Computed values

HSE06+D3(BJ) predicts that 1T-palladium disulfide (P-3m1) (at the lattice parameters of PdSe2) has a density of states within about 0.2 eV of the Fermi energy of 0.167 states/eV per atom and an average Fermi velocity of 3.854 10⁵ m/s. optB88-vdW gives Au3Zn intermetallic (P-6m2) a K0 of 154 GPa. DFT-r2SCAN gives ordered Sc0.75In0.25N (Pmmm) (+1.2% (010) biaxial strain) (remark: without LO-TO splitting) a highest phonon wavenumber at q = 0 (without LO–TO splitting) of 584 cm^-1. DFT-HSE06 predicts that ordered Rb0.5Cs0.25K0.25AgS (C2/m) (-1% (100) biaxial strain) has a maximum first-shell bond length around sulfur of 2.534 angstrom and a strain along the (100) plane normal of 0.659 %. vdW-DF-cx predicts that HRhS2 (Pmn21) (+2% biaxial strain in the (010) plane) has a volume per atom of 15.8 Å^3/atom. WC gives Ca3ZnAl3Ge2 (calcium zinc aluminum germanide) (P-62m) a density of states within about 0.2 eV of the Fermi energy of 0.346 states/eV per atom. BEEF-vdW predicts that LaZr3 intermetallic (Cmmm) has a volume per atom of 25.7 Å^3/atom. GFN1-xTB (tight binding) predicts that ordered Ga0.2Al0.8As (I-4m2) has a θD^el of 308.9 K. DFT-r2SCAN predicts that LiK2BiCl6 (lithium potassium bismuth chloride) (R3) (at the lattice parameters of LiAg2BiCl6) (remark: without LO-TO splitting) has a highest phonon wavenumber at q = 0 (without LO–TO splitting) of 318 cm^-1. DFT-HSE06 predicts that CaYPdAg intermetallic (F-43m) (remark: without LO-TO splitting) has a highest phonon wavenumber at q = 0 (without LO–TO splitting) of 201 cm^-1. optB88-vdW predicts that Nb6InSn (Pm-3) has a density of states within about 0.2 eV of the Fermi energy of 1.520 states/eV per atom. HISS gives WIrTiAl intermetallic (F-43m) a K0 of 235 GPa. DFT-PBEsol gives Cs2SnCl5Br (I4mm) an enthalpy of formation of -1.58 eV per atom. DFT-PBEsol gives Ga4P2AsSb (P3m1) (-2% uniaxial strain along [1-100]) a lowest zone-centre optic mode frequency (negative when imaginary) of 39.86 cm^-1. DFT-PBEsol predicts that ordered Cd0.5Hg0.25Mg0.25Se (Pmm2) (at the lattice parameters of Cd2HgMgS4) has a lowest zone-centre optic mode frequency (negative when imaginary) of -27.86 cm^-1. r2SCAN+D4+SOC predicts that Fr2NaAlF6 (francium sodium aluminum fluoride) (Fm-3m) (remark: doubtful) has a reciprocal of the direction-averaged inverse hole effective mass of 1.960 m_e. DFT-HSE06 gives AgCuCdSnSeS3 (P1) a calculated E_gap of 1.12 eV. DFT-PBEsol predicts that ScIn2BN4 (C2/m) has a lowest zone-centre optic mode frequency (negative when imaginary) of -622.9 cm^-1. DFT-PBEsol gives HfAgSi (hafnium silver silicide) (P-6m2) a density of states within about 0.2 eV of the Fermi energy of 0.502 states/eV per atom, an average Fermi velocity of 2.951 10⁵ m/s, a free-carrier plasma energy averaged over all directions of 2.792 eV, an ωp ∥ c of 3.210 eV, a direction-averaged ρλ of 20.34 10⁻¹⁶ Ω m² and a product of resistivity and electron mean free path in the ab plane of 27.43 10⁻¹⁶ Ω m². LAK gives Ti3Se2 (titanium selenide) (I4/mmm) (at the lattice parameters of Hf3Se2) a calculated E_gap of 0.00 eV. rev-vdW-DF2 predicts that Pb3GeSn2S2Se4 (Amm2) (remark: doubtful: the cell and its end members may not have kept one structure) has a ΔH_mix relative to Pb2SnSSe2 (I4mm) and Ge2SnSSe2 (I4mm) of 4.944 meV atom⁻¹. PET-OMat-S (machine-learned potential) predicts that Ti3Pt2Ga intermetallic (P4/mmm) has a shear modulus (VRH average) of 76.39 GPa, a VRH Young's modulus of 197.1 GPa, an elastic constant C11 of 253.8 GPa, an elastic constant C12 of 97.42 GPa, an elastic constant C13 of 118.4 GPa and an elastic constant C33 of 233.6 GPa. DFT-HSE06 gives Ag3CuIn2 (Pm) (remark: doubtful) a density of states within about 0.4 eV of the Fermi energy of 0.219 states/eV per atom. DFT-PBEsol predicts that ordered CaTe0.25Se0.75 (R-3m) has a K0 of 49 GPa. DFT-PBEsol predicts that Al4NP3 (P3m1) has a calculated E_gap of 0.40 eV. AM05 predicts that Cd6SSe5 (P3m1) has a volume per atom of 28.1 Å^3/atom. r2SCAN+rVV10 gives GeBi2Te4 (R-3m) (uniaxial [1-100] strain of -3.6%, laterally clamped) a lowest zone-centre optic mode frequency (negative when imaginary) of 29.78 cm^-1. DFT-r2SCAN gives GeSi2 (C2/m) a lowest zone-centre optic mode frequency (negative when imaginary) of 110.9 cm^-1, a mean κ_lat (T = 300 K) of 56.07 W/m-K and a lattice thermal conductivity (κxx + κyy + κzz)/3 at room temperature with one isotope per element of 63.76 W/m-K. DFT-HSE06 gives Mo3Ni2 intermetallic (C2/m) (at the lattice parameters of Fe3Ni2) a calculated E_gap of 0.00 eV. DFT-PBEsol gives KRhSe2 (potassium rhodium selenide) (R-3m) (remark: without LO-TO splitting) a highest phonon wavenumber at q = 0 (without LO–TO splitting) of 235 cm^-1. SCAN0 gives ordered Mg0.5Cd0.25Zn0.25O (P-4m2) (at p = 2 GPa) a calculated min. direct gap of 3.904 eV. DFT-r2SCAN gives NaLiCdTiO4 (I-4) (-3% biaxial strain in the (001) plane) a static εr of 7.2.